When a neutral missing Cu atom in cubic CuRh$_2$O$_4$ (28-atom supercell) is calculated with WC, the density of states within about 0.4 eV of the Fermi energy is 0.883 states/eV per atom, the near-E$_F$ spin polarization is -12.15 %, the total spin moment per cell is 2.324 μ_B and the largest on-site spin moment is 0.195 μ_B.
We ran TASK on the neutral H interstitial in Ba$_2$SrAg (#160) (28-atom supercell) and found that its density of states within about 0.4 eV of the Fermi energy is 0.896 states/eV per atom.
We ran r²SCAN on Mn replacing Nb in Zr$_2$NbSi$_2$ (#127) (1/6 substitution) and found that its density of states within about 0.4 eV of the Fermi energy is 0.473 states/eV per atom, its near-E$_F$ spin polarization is -3.25 %, its total spin moment per cell is 3.417 μ_B and its largest on-site spin moment is 3.914 μ_B.
We ran HSE06 on Sr$_2$CaRuO$_6$ (#225) (remark: not the ground state) and found that its density of states within about 0.4 eV of the Fermi energy is 0.268 states/eV per atom, its near-E$_F$ spin polarization is 99.18 %, its Γ-point frequency of the computational cell's topmost phonon branch is 923.5 cm⁻¹ and its largest on-site spin moment is 1.294 μ_B.
We ran r2SCAN+SOC on TiTaW$_2$Co$_{12}$ (#38) and found that its density of states within about 0.4 eV of the Fermi energy is 0.772 states/eV per atom.
When Pd replacing Ni (site 3 of 3) in CrNi$_7$ (#187) (1/21 substitution) is calculated with HSE06, the density of states within about 0.4 eV of the Fermi energy is 0.336 states/eV per atom, the near-E$_F$ spin polarization is -3.23 %, the total spin moment per cell is 29.56 μ_B and the largest on-site spin moment is 3.585 μ_B.
We ran PBEsol on Sb substituting for Ge in Zr5Ge3 (P63/mcm) (1 in 12) and found that its density of states within about 0.4 eV of the Fermi energy is 0.565 states/eV per atom.
We ran LAK on Ag replacing Rh (14-fold site) in Y$_2$Rh$_5$As$_2$ (#123) (1/20 substitution) and found that its density of states within about 0.4 eV of the Fermi energy is 0.437 states/eV per atom.
We ran PBEsol on Ca replacing K (14-fold site) in K$_3$Sb$_2$ (#15) (1/18 substitution) (remark: doubtful: the average over energy may be far from the value at the Fermi level itself, and can even change the other way) and found that its density of states within about 0.4 eV of the Fermi energy is 0.599 states/eV per atom.
When TiAu$_4$ (#12) is calculated with HSE06, the density of states within about 0.4 eV of the Fermi energy is 0.457 states/eV per atom.
When a neutral Sb vacancy (site 2 of 2) in MnPd12Sb3 (P4/mmm) (32-atom cell) is calculated with PBEsol, the density of states within about 0.4 eV of the Fermi energy is 0.642 states/eV per atom, the near-E$_F$ spin polarization is 4.75 %, the total spin moment per cell is 9.63 μ_B and the largest on-site spin moment is 4.049 μ_B.
When HfZrAu2Ge4 (P4mm) is calculated with PBEsol, the density of states within about 0.4 eV of the Fermi energy is 0.425 states/eV per atom.